Simulation summary

Within r2SCAN meta-GGA, Mo2Nb3Ru (P4/mmm, No. 123) is found to have an average DOS within approximately ±0.2 eV of the Fermi level of 0.683 states/eV per atom, a polarization-averaged intraband plasma energy of 5.700 eV, an ab-plane unscreened plasma frequency of 6.085 eV, a ħω_p,c of 4.837 eV, a directionally averaged resistivity–mean free path product of 8.669 10⁻¹⁶ Ω m² and a product of resistivity and electron mean free path in the ab plane of 7.845 10⁻¹⁶ Ω m². Ni3PtS6 (R3, No. 146) was studied in r2SCAN meta-GGA, where its average DOS within approximately ±0.2 eV of the Fermi level equals 0.565 states/eV per atom. Within r2SCAN meta-GGA, AgHfPdPt (Pmmm, No. 47) is found to have an average DOS within approximately ±0.2 eV of the Fermi level of 0.768 states/eV per atom, a mean Fermi speed of 3.522 10⁵ m/s, a polarization-averaged intraband plasma energy of 4.503 eV and a directionally averaged resistivity–mean free path product of 11.15 10⁻¹⁶ Ω m². In3N4Ti (Pm, No. 6) was studied in r2SCAN-L, where its average DOS within approximately ±0.2 eV of the Fermi level equals 0.423 states/eV per atom. Ge2Pt (Fm-3m, No. 225) was studied in r2SCAN meta-GGA, where its average DOS within approximately ±0.2 eV of the Fermi level equals 0.375 states/eV per atom and its mean Fermi speed equals 7.840 10⁵ m/s. B4Ni (R-3m, No. 166) (+2% biaxial strain parallel to (0001), zero out-of-plane strain) was studied in GGA-PBEsol, where its average DOS within approximately ±0.2 eV of the Fermi level equals 0.184 states/eV per atom, its E_strained − E_unstrained equals 9.294 meV/atom and its average of the two in-plane principal stresses (tension taken as positive) equals 9.895 GPa. Rh3Sb (Pm-3m, No. 221) (with the lattice vectors of VRh3) was studied in HSE06 hybrid DFT, where its average DOS within approximately ±0.2 eV of the Fermi level equals 0.251 states/eV per atom and its mean Fermi speed equals 5.379 10⁵ m/s. Within GGA-PBEsol, Ca2In4NiPd (Amm2, No. 38) is found to have an average DOS within approximately ±0.2 eV of the Fermi level of 0.424 states/eV per atom, a G_H of 32.78 GPa, a polycrystalline Young's modulus (Hill) of 84.58 GPa, a ν (Hill average) of 0.290, a longitudinal sound speed in the polycrystalline material of 4.033 km s⁻¹ and a speed of sound (shear waves, polycrystal) of 2.193 km s⁻¹. Al4HfNi5 (P4/mmm, No. 123) was studied in GGA-PBEsol, where its average DOS within approximately ±0.2 eV of the Fermi level equals 0.598 states/eV per atom. Within LDA (VWN), ScGe2 (Cmcm) (+3.6% uniaxial strain along [001], other dimensions held) is found to have an average DOS within approximately ±0.2 eV of the Fermi level of 0.415 states/eV per atom. Within LDA (VWN), Ti (Fddd, No. 70) is found to have an average DOS within approximately ±0.2 eV of the Fermi level of 2.111 states/eV per atom and a mean Fermi speed of 2.338 10⁵ m/s. S2V (P6_3mc, No. 186) was studied in r2SCAN+D3(BJ) (remark: not the ground state; doubtful), where its average DOS within approximately ±0.2 eV of the Fermi level equals 0.728 states/eV per atom. BCaNi3 (P4mm, No. 99) was studied in r2SCAN meta-GGA, where its average DOS within approximately ±0.2 eV of the Fermi level equals 0.491 states/eV per atom. Cr3Ge (Pm-3m, No. 221) was studied in r2SCAN meta-GGA, where its average DOS within approximately ±0.2 eV of the Fermi level equals 1.105 states/eV per atom and its mean Fermi speed equals 2.765 10⁵ m/s. FeHf2Mn3 (R-3m, No. 166) (ε_[0001] = -1%, uniaxial) was studied in r2SCAN meta-GGA, where its average DOS within approximately ±0.2 eV of the Fermi level equals 0.656 states/eV per atom, its spin polarization near the Fermi level equals 40.80 % and its largest single-site spin moment (m_max) equals 2.025 Bohr magnetons. Sr2NbO4 (I4/mmm) (+2% uniaxial strain along [110], other dimensions held) was studied in OFR2, where its average DOS within approximately ±0.2 eV of the Fermi level equals 0.428 states/eV per atom, its E_strained − E_unstrained equals 3.451 meV/atom and its axial stress under uniaxial loading (tensile positive) equals 3.937 GPa. Within vdW-DF-cx, Ti2ZrNi (P4/mmm) (on the lattice of Ti2NbNi) is found to have an average DOS within approximately ±0.2 eV of the Fermi level of 1.010 states/eV per atom and a mean Fermi speed of 2.883 10⁵ m/s. L12 Pd3Pt was studied in DFT-LDA, where its average DOS within approximately ±0.2 eV of the Fermi level equals 1.869 states/eV per atom and its mean Fermi speed equals 2.873 10⁵ m/s. HfSi (Cmcm) was studied in GGA-PBEsol, where its average DOS within approximately ±0.2 eV of the Fermi level equals 0.251 states/eV per atom. Within r2SCAN meta-GGA, AlFeMnW (F-43m, No. 216) (-1% isotropic strain within the (001) plane) is found to have an average DOS within approximately ±0.2 eV of the Fermi level of 0.144 states/eV per atom, an E_strained − E_unstrained of 4.138 meV/atom and an average of the two in-plane principal stresses (tension taken as positive) of -5.441 GPa. Within DFT-LDA, NiOZr3 (Cmcm, No. 63) (+1.5% isotropic strain within the (010) plane) is found to have an average DOS within approximately ±0.2 eV of the Fermi level of 0.695 states/eV per atom. As3SbY4 (Cmmm, No. 65) was studied in OFR2, where its average DOS within approximately ±0.2 eV of the Fermi level equals 0.103 states/eV per atom. Within r2SCAN meta-GGA, Mg6SiZn (Pm-3, No. 200) (remark: doubtful) is found to have an average DOS within approximately ±0.2 eV of the Fermi level of 0.286 states/eV per atom. Within r2SCAN meta-GGA, L10 AuCu (P4/mmm) (+2% uniaxial strain along [100]) is found to have an average DOS within approximately ±0.2 eV of the Fermi level of 0.275 states/eV per atom, a mean Fermi speed of 10.26 10⁵ m/s and an axial stress under uniaxial loading (tensile positive) of -0.150 GPa.